Calculated properties

r²SCAN predicts that a gallium-for-phosphorus substitution in InP (N↑ − N↓ equivalent to 2 μB at q = +2 and 3 μB at q = +1) (remark: one charge is never the lowest (negative U); the same atoms are lower as another defect; the spin is unsure; one charge would lose its carrier to a band; this method missed its lab check) has a (2+/+) CTL above the VBM of -0.15 eV and a (2+/+) CTL below the CBM of 1.18 eV.

r²SCAN+rVV10 with HSE06 band edges predicts that the tungsten interstitial in wurtzite CdSe (remark: a lower state may be missing; spin-orbit coupling matters here, and is left out; less sure for a partly filled d or f shell; an unsure finite-size correction) has a (3+/2+) CTL above the VBM of 1.18 eV and a (3+/2+) CTL below the CBM of 0.40 eV.

r²SCAN gives Ge on Ga's site next to a vacancy of Ga in beta-Ga2O3 (C2/m) (in its lowest form at each charge) (remark: its two charges lie on unlike sites or axes; not checked against measurements) a (0/2-) CTL above the VBM of 0.76 eV, a rate of change with pressure of E_T − E_V for the (0/-2) level of 21 meV/GPa and a pressure coefficient of E_C − ε(0/-2) of 24 meV/GPa.

HSE predicts that substrate-free 1L-GaTe with one adsorbed Ga atom (remark: depends on the cell's size; such values missed their lab check) has a (0/-) CTL above the VBM of 2.28 eV, a (0/-) CTL below the CBM of -0.11 eV and an ε(0/-1) − E_vac of -3.45 eV.